Computed values

We ran PBE on SeTeZn<sub>2</sub> in P3m1, no. 156 and found that its lowest optical phonon at the zone centre (negative if imaginary) is 44.24 cm⁻¹.
When MgO<sub>2</sub>Zn in C2/m, no. 12 (-1.5% biaxial strain parallel to (001)) is calculated with PBEsol, the mean electron effective mass is 0.27 m_e.
When FeHf<sub>2</sub>NbO<sub>8</sub> in Cmm2, no. 35 is calculated with PET-OMat-S (machine-learned potential), the volume is 12 Å³/atom.
When HfMoPb<sub>2</sub>S<sub>4</sub> in P-6m2, no. 187 (+3% axial strain in the [1-100] direction) is calculated with rev-vdW-DF2, the volume is 23 Å³/atom.